Cs2LiGdCl6 double perovskite: theory against experiment

Lattice constant a. Calculations give 10.68 Å with PBE+U. Measurements give 10.534 Å (elpasolite (cubic K2NaAlF6 type), powder X-ray diffraction).